Simulation summary

| crystal | symmetry | system | method | remark | result |
|---|---|---|---|---|---|
| NiAg | Cmmm, no. 65 | - | revPBE | doubtful | density of states within about 0.2 eV of the Fermi energy 0.983 states/eV per atom; spin polarization near EF -47.70 % |
| MnAs2O4 | P42/mbc, no. 135 | - | r2SCAN | - | magnetization M 0.00 μB/atom |
| InGa2P3 | Imm2, no. 44 | - | PBEsol | doubtful: it includes the strain energy of another functional's geometry | enthalpy of formation -0.32 eV/atom |
| NiGeSe2 | P4mm | on the lattice of PbGeSe2 | PBE | - | magnetization M 0.29 μB/atom |